Computed values

When Ru₂Si (#189) is calculated with revTPSS, the density of states within about 0.2 eV of the Fermi energy is 0.725 states/eV per atom.

When TiHf₂CN₂ (#107) is calculated with DFT (PBEsol), the density of states within about 0.2 eV of the Fermi energy is 0.317 states/eV per atom, the arithmetic mean of the Voigt and Reuss shear moduli is 190.6 GPa, the Hill-averaged Young's modulus is 462.5 GPa, the elastic tensor component C11 is 507.9 GPa, the elastic tensor component C12 is 184.3 GPa and the elastic tensor component C13 is 115.3 GPa.

When CuSn4 (Ccce) (+1% uniaxial strain along [010]) is calculated with DFT (r2SCAN), the density of states within about 0.2 eV of the Fermi energy is 0.406 states/eV per atom, the total energy per atom referenced to zero strain is 0.886 meV/atom and the uniaxial stress (+ tensile, − compressive) is 0.796 GPa.

We ran HSEsol+SOC on Cu₃AsTe₂Se₂ (#5) (+1% uniaxial strain along [001]) and found that its density of states within about 0.2 eV of the Fermi energy is 0.029 states/eV per atom, its total energy per atom referenced to zero strain is 0.344 meV/atom and its uniaxial stress (+ tensile, − compressive) is 0.468 GPa.

We ran LAK on TiW₅ (#164) and found that its density of states within about 0.2 eV of the Fermi energy is 0.642 states/eV per atom.

When Lu2Mg (P63/mmc) (on the lattice of Lu2In) is calculated with hybrid DFT (HSE06), the density of states within about 0.2 eV of the Fermi energy is 0.776 states/eV per atom.

We ran DFT (PBEsol) on PdAg (#221) (remark: doubtful: the average over energy may be far from the value at the Fermi level itself, and can even change the other way) and found that its density of states within about 0.2 eV of the Fermi energy is 0.763 states/eV per atom.

We ran BEEF-vdW on BaCu₃O₄ (#65) (+3% uniaxial strain along [001]) and found that its density of states within about 0.2 eV of the Fermi energy is 0.282 states/eV per atom, its spin polarization around the Fermi energy is 10.47 %, its largest single-site spin moment (m_max) is 0.320 Bohr magnetons, its total energy per atom referenced to zero strain is 2.171 meV/atom and its uniaxial stress (+ tensile, − compressive) is 1.670 GPa.

When AlGa₃N₃As (#8) is calculated with hybrid DFT (HSE06), the density of states within about 0.2 eV of the Fermi energy is 0.034 states/eV per atom.

When Ru₃Al (#225) (on the lattice of Fe3Al) is calculated with TM, the density of states within about 0.2 eV of the Fermi energy is 0.953 states/eV per atom and the mean Fermi velocity ⟨vF⟩ is 2.235 10⁵ m/s.

When PtTe5 (Cmmm) (at 3 GPa) is calculated with r2SCAN+rVV10, the density of states within about 0.2 eV of the Fermi energy is 0.327 states/eV per atom.

We ran hybrid DFT (HSE06) on Ta₂V₂CN₃ (#6) and found that its density of states within about 0.2 eV of the Fermi energy is 0.424 states/eV per atom.

We ran rev-vdW-DF2 on La₄AsPI₄ (#12) and found that its density of states within about 0.2 eV of the Fermi energy is 0.331 states/eV per atom.

When SnPbGe3Si3 (Pm) (+2% biaxial strain in the (001) plane, other dimensions held) is calculated with r2SCAN+SOC, the density of states within about 0.2 eV of the Fermi energy is 0.043 states/eV per atom.

When BaMgAu₂ (#166) is calculated with r2SCAN+SOC, the density of states within about 0.2 eV of the Fermi energy is 0.492 states/eV per atom and the mean Fermi velocity ⟨vF⟩ is 5.811 10⁵ m/s.

When Nb₂V₄N₃ (#5) is calculated with WC, the density of states within about 0.2 eV of the Fermi energy is 0.539 states/eV per atom.

When Ir₂In₃ (#164) is calculated with vdW-DF-C09, the density of states within about 0.2 eV of the Fermi energy is 0.597 states/eV per atom.

We ran DFT (PBEsol) on Ru₂Pt (#189) and found that its density of states within about 0.2 eV of the Fermi energy is 1.183 states/eV per atom, its directionally averaged bare plasma frequency is 5.676 eV, its c-axis Drude plasma frequency is 6.049 eV, its product of resistivity and electron mean free path, averaged over directions is 6.114 10⁻¹⁶ Ω m², its ρλ figure of merit for basal-plane transport is 7.277 10⁻¹⁶ Ω m² and its ρ0λ along c is 4.633 10⁻¹⁶ Ω m².

When Ca2La4CoNi3 (Cm) (-2% biaxial strain in the (001) plane) is calculated with vdW-DF3-opt1, the density of states within about 0.2 eV of the Fermi energy is 0.890 states/eV per atom.

We ran HISS on NbPt₂ (#71) and found that its density of states within about 0.2 eV of the Fermi energy is 0.379 states/eV per atom and its mean Fermi velocity ⟨vF⟩ is 8.526 10⁵ m/s.

We ran DFT-LDA on CaPt₂Ge₂ (#139) and found that its density of states within about 0.2 eV of the Fermi energy is 0.501 states/eV per atom.

We ran HSE12 on TiNiRu₅ (#123) and found that its density of states within about 0.2 eV of the Fermi energy is 0.729 states/eV per atom.

We ran DFT (r2SCAN) on PdAgO₂ (#47) (+2% biaxial strain in the (001) plane) and found that its density of states within about 0.2 eV of the Fermi energy is 0.374 states/eV per atom, its mean Fermi velocity ⟨vF⟩ is 3.501 10⁵ m/s, its total energy per atom referenced to zero strain is 5.258 meV/atom and its mean in-plane stress (negative in compression) is 3.118 GPa.

We ran DFT-LDA on Sc₃SnO (#221) (on the lattice of La3SnO) and found that its density of states within about 0.2 eV of the Fermi energy is 1.560 states/eV per atom.